First-principles data

HSE06 run on ZnInON (space group #156) finished: theoretical band-gap energy = 1.08 eV